When ZrOTe (P4/nmm) is calculated with HSE06 + SOC, the undoped Seebeck coefficient with scattering by density of states (600 K) is 831 μV/K and the undoped Seebeck coefficient with scattering by density of states (900 K) is 557 μV/K.